the aqueous equilibrium [Ru(C3H3O4)(H2O)4]²⁺ ⇌ [Ru(C3H2O4)(H2O)4]⁺ + H⁺, ligand, in any protonation state: malonate by ωB97M-V/SMD//B3LYP-D4 with 12 explicit outer waters (remark: this method missed its lab check; the method's mean absolute error on like measurements is 1.6 log units) -> acidity constant pK_a at 25 °C -3.3, ΔG°_rxn(25 °C) -18.6 kJ mol⁻¹
the aqueous equilibrium C5H9NO4 ⇌ C5H8NO4⁻ + H⁺, ligand, in any protonation state: L-glutamate by ωB97M-V/SMD//B3LYP-D4 with 12 explicit outer waters (remark: the method's mean absolute error on like measurements is 1.1 log units) -> acidity constant pK_a at 25 °C 3.8, ΔG°_rxn(25 °C) 21.5 kJ mol⁻¹
HNO₂(aq) ⇌ H⁺(aq) + NO₂⁻(aq), ligand, in any protonation state: nitrite by r2SCAN-D4/SMD//B3LYP-D4 with no outer waters and a literature proton hydration energy (remark: the same calculation in ωB97M-V/SMD missed its lab check; the method's mean absolute error on like measurements is 3.4 log units) -> acidity constant pK_a at 25 °C 3.5
the aqueous equilibrium [Ca(H2PO4)(H2O)7]⁺ ⇌ [Ca(HPO4)(H2O)7] + H⁺, ligand, in any protonation state: phosphate by ωB97M-V/C-PCM//B3LYP-D4 with no outer waters and a literature proton hydration energy (remark: the same calculation in ωB97M-V/SMD missed its lab check) -> acidity constant pK_a at 25 °C 6.6
the aqueous equilibrium [Ce(SO4)(H2O)7]⁺ ⇌ [Ce(SO4)(OH)(H2O)6] + H⁺, ligand, in any protonation state: sulfate by r2SCAN-D4/SMD//B3LYP-D4 with 12 explicit outer waters (remark: the same calculation in ωB97M-V/SMD missed its lab check; the method's mean absolute error on like measurements is 2.6 log units; Ce's f orbital was held fixed, which can move it by several kJ/mol) -> acidity constant pK_a at 25 °C 7.7
the aqueous equilibrium C2H4N4 ⇌ C2H3N4⁻ + H⁺, ligand, in any protonation state: 3-amino-1,2,4-triazole by PBE0-D3(BJ)/SMD//B3LYP-D4 with 12 explicit outer waters (remark: the method's mean absolute error on like measurements is 1.6 log units) -> acidity constant pK_a at 25 °C 10.2
the aqueous equilibrium [ZnCl(H2O)5]⁺ ⇌ [ZnCl(OH)(H2O)2] + 2 H2O + H⁺ by ωB97M-V/C-PCM//B3LYP-D4 with no outer waters and a literature proton hydration energy (remark: the same calculation in ωB97M-V/SMD missed its lab check) -> acidity constant pK_a at 25 °C 6.2
acid–base equilibrium [Ga(NO₃)(H₂O)₅]²⁺ ⇌ H⁺ + [Ga(NO₃)(OH)(H₂O)₄]⁺ in aqueous medium, ligand, in any protonation state: nitrate by ωB97M-V/C-PCM//B3LYP-D4 with no outer waters and a literature proton hydration energy (remark: the same calculation in ωB97M-V/SMD missed its lab check) -> acidity constant pK_a at 25 °C -9.3
acid–base equilibrium [Cu(C₃H₄N₂)(H₂O)₄]²⁺ ⇌ H⁺ + [Cu(C₃H₄N₂)(OH)(H₂O)₃]⁺ in aqueous medium, ligand, in any protonation state: imidazole by ωB97M-V/SMD//B3LYP-D4 with no outer waters and a literature proton hydration energy (remark: this method missed its lab check; the method's mean absolute error on like measurements is 4.1 log units) -> acidity constant pK_a at 25 °C 4.2, ΔG°_rxn(25 °C) 24.1 kJ mol⁻¹
conversion of [VO(O₂)(OH)(H₂O)₂] to [VO(O₂)(OH)₂]⁻ in water by H⁺ dissociation coupled with H₂O elimination, ligand, in any protonation state: peroxide by PBE0-D3(BJ)/SMD//B3LYP-D4 with 12 explicit outer waters (remark: the same calculation in ωB97M-V/SMD missed its lab check; the method's mean absolute error on like measurements is 2.2 log units) -> acidity constant pK_a at 25 °C -0.8
acid–base equilibrium [CeO(H₂O)₆]²⁺ ⇌ H⁺ + [Ce(OH)₃(H₂O)₄]⁺ in aqueous medium by LC-ωPBE-D3(BJ)/SMD//B3LYP-D4 with no outer waters and a literature proton hydration energy (remark: the same calculation in ωB97M-V/SMD missed its lab check; the method's mean absolute error on like measurements is 4.1 log units) -> acidity constant pK_a at 25 °C 11.6
acid–base equilibrium [Cr(H₂PO₄)(H₂O)₅]²⁺ ⇌ H⁺ + [Cr(HPO₄)(H₂O)₅]⁺ in aqueous medium, ligand, in any protonation state: phosphate by ωB97M-V/SMD//B3LYP-D4 with 12 explicit outer waters (remark: this method missed its lab check; the method's mean absolute error on like measurements is 1.6 log units) -> acidity constant pK_a at 25 °C -1.1, ΔG°_rxn(25 °C) -6.5 kJ mol⁻¹